DFT results

Calculations on a neutral phosphorus vacancy in Y4AsP2 (P21/m) (28-atom simulation cell, with respect to the elemental phases) with DFT-PBEsol yield an E_f of 3.91 eV. With DFT-PBEsol, we obtain for a neutral native oxygen interstitial in ZnB2CrO6 (R-3) (40-atom simulation cell, with respect to the elemental phases) an E_f of 2.71 eV.